DFT results

Ba2TiGeO6 (Fm-3m, cubic) / DFT (PBEsol) / GH 115.0 GPa / Young's modulus (Voigt–Reuss–Hill average) 283.7 GPa / elastic stiffness coefficient c11 293.8 GPa / elastic stiffness coefficient c12 119.1 GPa / elastic stiffness coefficient c44 138.2 GPa
TiSi3C4 (Amm2) / PET-OMAD-S (machine-learned potential) / GH 106.0 GPa / Young's modulus (Voigt–Reuss–Hill average) 269.0 GPa / VRH Poisson's ratio 0.269 / vL (polycrystal) 9.945 km/s / S-wave velocity of the polycrystalline material 5.591 km/s / elastic Debye temperature θD 832.0 K
MgZrO3 (R-3c, rhombohedral) / DFT (PBEsol) / GH 83.21 GPa / Young's modulus (Voigt–Reuss–Hill average) 216.5 GPa / elastic stiffness coefficient c11 337.0 GPa / elastic stiffness coefficient c12 167.8 GPa / elastic stiffness coefficient c13 112.7 GPa / elastic stiffness coefficient c33 225.2 GPa
In2SSe2 (Imm2) / DFT (PBEsol) / GH 13.13 GPa / Young's modulus (Voigt–Reuss–Hill average) 33.27 GPa / VRH Poisson's ratio 0.267 / vL (polycrystal) 2.864 km/s / S-wave velocity of the polycrystalline material 1.615 km/s
Ag5Y (P4/mmm, tetragonal) / MACE-MPA-0 (machine-learned potential) / GH 24.11 GPa / Young's modulus (Voigt–Reuss–Hill average) 65.12 GPa / elastic stiffness coefficient c11 92.29 GPa / elastic stiffness coefficient c12 73.57 GPa / elastic stiffness coefficient c13 61.71 GPa / elastic stiffness coefficient c33 81.42 GPa
Ga5Al2NAs6 (R3m, rhombohedral) / PET-OMAD-S+D3(BJ) (machine-learned potential) / GH 33.32 GPa / Young's modulus (Voigt–Reuss–Hill average) 87.37 GPa / elastic stiffness coefficient c11 121.1 GPa / elastic stiffness coefficient c12 61.25 GPa / elastic stiffness coefficient c13 42.66 GPa / elastic stiffness coefficient c33 159.1 GPa
Zr4N4At3Br (Fmm2, orthorhombic) / rVV10 / GH 25.45 GPa / Young's modulus (Voigt–Reuss–Hill average) 63.44 GPa / VRH Poisson's ratio 0.246
K2AlInO4 (P2/m, monoclinic) / DFT (PBEsol) / GH 61.37 GPa / Young's modulus (Voigt–Reuss–Hill average) 155.4 GPa / VRH Poisson's ratio 0.266 / vL (polycrystal) 6.472 km/s / S-wave velocity of the polycrystalline material 3.654 km/s
VNIBr3 (P-1, triclinic) / PET-MAD-S 1.6+D3(BJ) (machine-learned potential) / GH 7.38 GPa / Young's modulus (Voigt–Reuss–Hill average) 18.88 GPa / VRH Poisson's ratio 0.278
Sr2Si3Al (P-6m2) / DFT (PBEsol) / GH 35.23 GPa / Young's modulus (Voigt–Reuss–Hill average) 86.93 GPa / elastic stiffness coefficient c11 112.5 GPa / elastic stiffness coefficient c12 56.33 GPa / elastic stiffness coefficient c13 23.95 GPa / elastic stiffness coefficient c33 76.74 GPa
Mg6ZnO7 (R-3m, rhombohedral) / PET-OMat-S (machine-learned potential) / GH 101.9 GPa / Young's modulus (Voigt–Reuss–Hill average) 250.5 GPa / elastic stiffness coefficient c11 310.4 GPa / elastic stiffness coefficient c12 83.33 GPa / elastic stiffness coefficient c13 68.38 GPa / elastic stiffness coefficient c33 326.3 GPa
AgInGeS4 (I-4) / r2SCAN meta-GGA / GH 13.97 GPa / Young's modulus (Voigt–Reuss–Hill average) 36.91 GPa / elastic stiffness coefficient c11 48.19 GPa / elastic stiffness coefficient c12 20.29 GPa / elastic stiffness coefficient c13 31.96 GPa / elastic stiffness coefficient c33 47.22 GPa
Li2AlIrO4 (P2/m, monoclinic) / N12 / GH 74.90 GPa / Young's modulus (Voigt–Reuss–Hill average) 192.2 GPa / VRH Poisson's ratio 0.283 / vL (polycrystal) 5.934 km/s / S-wave velocity of the polycrystalline material 3.266 km/s
Mg5PdGa (P4/mmm, tetragonal) / PET-MAD-S 1.6 (machine-learned potential) / GH 26.99 GPa / Young's modulus (Voigt–Reuss–Hill average) 68.48 GPa / elastic stiffness coefficient c11 89.88 GPa / elastic stiffness coefficient c12 21.53 GPa / elastic stiffness coefficient c13 39.23 GPa / elastic stiffness coefficient c33 65.32 GPa
MgLaPdAg (R3m, rhombohedral) / SevenNet-0 (machine-learned potential) / GH 16.32 GPa / Young's modulus (Voigt–Reuss–Hill average) 45.01 GPa / elastic stiffness coefficient c11 92.64 GPa / elastic stiffness coefficient c12 54.27 GPa / elastic stiffness coefficient c13 54.97 GPa / elastic stiffness coefficient c33 62.65 GPa
NaCuF2 (R-3m, rhombohedral) / SevenNet-l3i5 (machine-learned potential) / GH 10.87 GPa / Young's modulus (Voigt–Reuss–Hill average) 29.81 GPa / elastic stiffness coefficient c11 37.86 GPa / elastic stiffness coefficient c12 23.61 GPa / elastic stiffness coefficient c13 35.41 GPa / elastic stiffness coefficient c33 159.4 GPa
CdHgMg5S7 (R3m) / PET-OMAD-S+D3(BJ) (machine-learned potential) / GH 15.30 GPa / Young's modulus (Voigt–Reuss–Hill average) 42.35 GPa / elastic stiffness coefficient c11 86.36 GPa / elastic stiffness coefficient c12 50.88 GPa / elastic stiffness coefficient c13 45.26 GPa / elastic stiffness coefficient c33 90.51 GPa
TiHfIr2 (P4/mmm, tetragonal) / SevenNet-l3i5 (machine-learned potential) / GH 14.03 GPa / Young's modulus (Voigt–Reuss–Hill average) 41.03 GPa / elastic stiffness coefficient c11 179.8 GPa / elastic stiffness coefficient c12 176.3 GPa / elastic stiffness coefficient c13 177.8 GPa / elastic stiffness coefficient c33 254.8 GPa
MgBeGe2As4 (I-4) / MACE-MPA-0 (machine-learned potential) / GH 28.38 GPa / Young's modulus (Voigt–Reuss–Hill average) 74.36 GPa / elastic stiffness coefficient c11 90.21 GPa / elastic stiffness coefficient c12 52.74 GPa / elastic stiffness coefficient c13 52.60 GPa / elastic stiffness coefficient c33 90.60 GPa
Sr2HgO2Br2 (C2/m, monoclinic) / MACE-MPA-0 (machine-learned potential) / GH 9.97 GPa / Young's modulus (Voigt–Reuss–Hill average) 27.50 GPa / VRH Poisson's ratio 0.380 / vL (polycrystal) 3.054 km/s / S-wave velocity of the polycrystalline material 1.345 km/s / elastic Debye temperature θD 155.8 K
Mg2ZnCd3Se4Te2 (P1, triclinic) / r2SCAN meta-GGA / GH 16.94 GPa / Young's modulus (Voigt–Reuss–Hill average) 45.47 GPa / highest Γ-point phonon frequency of the simulation cell 284.4 cm-1 / energy relative to the composition-weighted average of MgZn2Se2Te and MgCd2Se2Te in their Cm forms 1.254 meV/atom / VRH Poisson's ratio 0.342 / vL (polycrystal) 3.800 km/s
TiCu2Al (F-43m, cubic) / SevenNet-0 (machine-learned potential) / GH 19.53 GPa / Young's modulus (Voigt–Reuss–Hill average) 55.94 GPa / elastic stiffness coefficient c11 143.0 GPa / elastic stiffness coefficient c12 135.6 GPa / elastic stiffness coefficient c44 48.67 GPa / VRH Poisson's ratio 0.432
Al5P4Sb (I-4, tetragonal) / GFN1-xTB (tight binding) / GH 33.92 GPa / Young's modulus (Voigt–Reuss–Hill average) 87.32 GPa / elastic stiffness coefficient c11 106.6 GPa / elastic stiffness coefficient c12 45.53 GPa / elastic stiffness coefficient c13 53.09 GPa / elastic stiffness coefficient c33 98.37 GPa
HfTe (P-6m2) / PET-OMAD-S (machine-learned potential) / GH 71.27 GPa / Young's modulus (Voigt–Reuss–Hill average) 176.9 GPa / elastic stiffness coefficient c11 165.8 GPa / elastic stiffness coefficient c12 60.51 GPa / elastic stiffness coefficient c13 92.96 GPa / elastic stiffness coefficient c33 229.1 GPa